* a-GaZnO (Ga:Zn = 1:2), O atom (bonded to 1 Ga and 3 Zn; 2.97 Å from the defect) at an O vacancy (charge 0; the missing O was bonded to 1 Ga and 2 Zn; nearest metals Zn at 1.3 Å, Ga at 1.6 Å, Zn at 1.7 Å, Zn at 3.4 Å and Ga at 3.5 Å): HSE06 on r²SCAN geometries (remark: such values missed their lab check; a learned potential made the glass) electric quadrupole coupling constant C_Q of the O-17 nucleus -2.08 MHz